{"formula": "Cd2MnS3", "sg": "Imm2", "case": "(010) surface, 12.1 Å film", "xc": "PBE", "net magnetization [μB per atom]": 0.83}
{"formula": "(0001)-oriented Li₂MnO₂ surface", "sg": "P3̄m1, No. 164", "case": "5.2 Å thick film", "xc": "PBEsol+U", "net magnetization [μB per atom]": 1.00}
{"formula": "Ti₂O (dititanium monoxide)", "case": "(101̄0) surface slab, approximately 10 Å thick, with Co on the outermost Ti sites", "xc": "PBEsol+U", "net magnetization [μB per atom]": 0.21}
{"formula": "Ni", "sg": "Fm-3m", "xc": "LDA", "net magnetization [μB per atom]": 0.56, "measured": "saturation moment per atom 0.6 μB (bulk)"}
{"formula": "CrAsS4", "case": "sheet", "xc": "PBEsol", "remark": "not the ground state", "net magnetization [μB per atom]": 0.48}
{"formula": "(111)-oriented Cu3Au-type VPt₃ surface", "case": "6.8 Å thick film", "xc": "PBEsol", "net magnetization [μB per atom]": 0.24}
{"formula": "CrOBr (chromium oxide bromide)", "sg": "Pmmn, No. 59", "case": "2D form, 1-layer slab", "xc": "rev-vdW-DF2", "net magnetization [μB per atom]": 1.00}
{"formula": "CuScAsCl", "sg": "R3m, No. 160", "case": "2D form, 1-layer slab", "xc": "HSE06", "net magnetization [μB per atom]": 0.20}
{"formula": "CrFe2Al", "sg": "Fm-3m", "case": "(110) surface, 4.0 Å film", "xc": "PBE", "remark": "doubtful", "net magnetization [μB per atom]": 0.50}
{"formula": "Sr2CoMnO5", "sg": "P4/mmm", "xc": "PBE", "net magnetization [μB per atom]": 0.63}
{"formula": "(100)-oriented TiNbO₄ surface", "sg": "I4̄m2, No. 119", "case": "5.9 Å thick film", "xc": "PBEsol", "net magnetization [μB per atom]": 0.04}
{"formula": "Fe₃Pt₃Sb₂As", "sg": "P6̄, No. 174", "xc": "PBE", "net magnetization [μB per atom]": 0.89}